DFT results

1. bcc iron, +1% biaxial strain in the (001) plane: EAM (force field) ΔE vs. the undeformed cell 1.557 meV/atom, mean in-plane normal stress in the tension-positive convention 2.137 GPa